Computed values

TlCdFe2Br8 in P1 by r²SCAN+U+rVV10 → average volume per atom 32 Å^3/atom